Computed values

r2SCAN on r2SCAN+rVV10 geometries gives a C atom (bonded to H, 2 C and Hf; one of 5 alike) of intact adsorbed HfCp(NMe2)3 on fluorinated monoclinic HfO₂(1̄11) with a surface F density of 18.3 × 10¹⁴ cm⁻² (areal coverage of 0.76 per square nanometer) (remark: the surface is metastable, as it has a lower form; a bond of the surface opens) an initial-state Bader charge of C (no core hole) of -0.20 e, a net Bader charge of the core-ionized carbon atom, core-hole charge included of -1.27 e, an increase in the adsorbate's Bader electron population with the core hole (an overestimate of the charge transfer) of 0.07 and a peak-to-peak variation of the initial-state carbon 1s shift among like atoms of 0.22 eV.